r2SCAN predicts that BaSrPdAu [Amm2] has a colour CIELAB (L*) of 72, a colour CIELAB (a*) of 5, a colour CIELAB (b*) of -3 and a colour CIELAB (C*) of 6.